Computed values

SG4 predicts that the (010) face of Cu2SiS3 in Fdd2 (11.0 Å film) has an ionization potential of 5.11 eV.

DFT-HSE06 predicts that the (010) face of BeCd2SeTe2 in Imm2 (6.4 Å film) has an ionization potential of 5.40 eV.

DFT-HSE06 predicts that the (101) face of Li2GeF6 in P42/mnm (8.1 Å film) has an ionization potential of 10.61 eV.

DFT-r2SCAN gives the (010) face of SrN6 in Fddd (14.4 Å film) an ionization potential of 5.82 eV.

SCAN+rVV10 predicts that the (010) surface of PdSnS in Pca21 (12.2 Å film) (remark: doubtful: this method may have relaxed the cell to another structure than the given one) has an ionization potential of 4.86 eV.

DFT-HSE06 predicts that the (100) surface of CaMnOS in Cmc21 (7.5 Å film) (remark: not the ground state; doubtful: the cells may differ in a second way, such as a distortion that only some of them made, so their differences needn't come from the stated change) has an ionization potential of 4.69 eV.

DFT (LDA) predicts that the (110) face of ordered GaAs0.5Sb0.5 in Pmn21 (8.1 Å film) has an ionization potential of 4.81 eV.

DFT (LDA) gives a (010)-cut slab of YAlO3 (about 11 Å thick (on the ordered crystal's own axes)) an ionization potential of 6.54 eV.

DFT-r2SCAN predicts that the (110) surface of Gd2Ge2O7 in C2/m (11.1 Å film) has an ionization potential of 6.53 eV.

DFT-r2SCAN predicts that the (100) face of CsHO in Pnma (6.6 Å film) has an ionization potential of 3.73 eV.

DFT-PBEsol gives the (100) face of TeSe5 in C2 (15.8 Å film) an ionization potential of 5.49 eV.

SCAN+rVV10 gives the (010) face of GaO in Immm (6.0 Å film) an ionization potential of 5.52 eV.

DFT (LDA) gives an isolated sheet of YGaI4 in C2/m (2 layers) an ionization potential of 5.50 eV.

DFT-PBEsol predicts that the (010) face of Sn3Si6C in Imm2 (3.9 Å film) has an ionization potential of 4.78 eV.

PBEsol+U gives the (010) surface of Cr2O3 in Immm (5.8 Å film) (remark: not the ground state) an ionization potential of 4.55 eV.

r2SCAN+rVV10 predicts that the (100) face of ordered AlAs0.2Sb0.8 in Imm2 (8.6 Å film) has an ionization potential of 5.24 eV.

r2SCAN+rVV10 gives an isolated sheet of Pt3SSe2Te3 in Cm (1 layer) (remark: doubtful) an ionization potential of 6.06 eV.

r2SCAN+D3(BJ)-ATM gives the (100) surface of Na2CdTiO4 in I-4 (10.2 Å film) an ionization potential of 6.21 eV.

HISS predicts that the (11-20) surface of MgCdS2 in R3m (10.2 Å film) has an ionization potential of 7.05 eV.

HSE06+D3 predicts that an isolated sheet of Sc2O2ClBr in Pmm2 (2 layers) (remark: doubtful) has an ionization potential of 8.23 eV.

r2SCAN+rVV10 gives an isolated sheet of PbMn2Br6 in C2/m (2 layers) an ionization potential of 6.68 eV.

DFT-HSE06 predicts that the (001) face of ScCuSe2 in C2/m (11.7 Å film) has an ionization potential of 5.32 eV.

WC predicts that the (100) surface of CdZn4O5 in I-4 (11.0 Å film) has an ionization potential of 5.81 eV.

In the lab, SnS (Pnma) shows an ionisation energy of 4.71 eV (single crystal, 300 K, XPS). DFT-r2SCAN gives the (001) face of SnS in P212121 (8.3 Å film) (remark: doubtful: the cells may differ in a second way, such as a distortion that only some of them made, so their differences needn't come from the stated change) an ionization potential of 5.13 eV.